Compound & Space group & System & Theory & Remark & Result \\
\hline
rhodium & #225 & decohesion at a (111) layer of lithium atoms substituting for rhodium, Li coverage 4.0 atoms nm⁻² or 1 per 4 primitive 1×1 cells, no net cell charge, cleavage through a 2.19 Å interlayer gap & r2SCAN & - & tensile stress across the cleavage plane when rigidly opened by 2.2 Å 5.11 GPa \\
platinum & #225 & (110) cleavage, fracture between adjacent planes of atoms initially 1.39 Å apart & r2SCAN & a lower, probably false magnetic state was set aside & tensile stress across the cleavage plane when rigidly opened by 0.15 Å 15.4 GPa; tensile stress across the cleavage plane when rigidly opened by 0.3 Å 23.3 GPa; tensile stress across the cleavage plane when rigidly opened by 0.45 Å 26.8 GPa; tensile stress across the cleavage plane when rigidly opened by 0.6 Å 27.7 GPa; tensile stress across the cleavage plane when rigidly opened by 0.8 Å 26.6 GPa; tensile stress across the cleavage plane when rigidly opened by 1.05 Å 23.2 GPa \\
carbon & #227 & (110) cleavage, fracture between adjacent planes of atoms initially 1.26 Å apart & r2SCAN & - & tensile stress across the cleavage plane when rigidly opened by 0.15 Å 76.5 GPa; tensile stress across the cleavage plane when rigidly opened by 0.3 Å 114.6 GPa; tensile stress across the cleavage plane when rigidly opened by 0.45 Å 129.3 GPa; tensile stress across the cleavage plane when rigidly opened by 0.53 Å 131.1 GPa; tensile stress across the cleavage plane when rigidly opened by 0.6 Å 130.2 GPa; tensile stress across the cleavage plane when rigidly opened by 0.8 Å 119.8 GPa \\
indium antimonide & #216 & (110) cleavage, cleaved between atomic layers 2.32 Å apart, each surface terminated by both In and Sb & r2SCAN & - & tensile stress across the cleavage plane when rigidly opened by 1.05 Å 8.54 GPa; tensile stress across the cleavage plane when rigidly opened by 1.4 Å 6.43 GPa; tensile stress across the cleavage plane when rigidly opened by 1.9 Å 3.58 GPa; tensile stress across the cleavage plane when rigidly opened by 2.6 Å 1.13 GPa; tensile stress across the cleavage plane when rigidly opened by 3.6 Å 0.24 GPa \\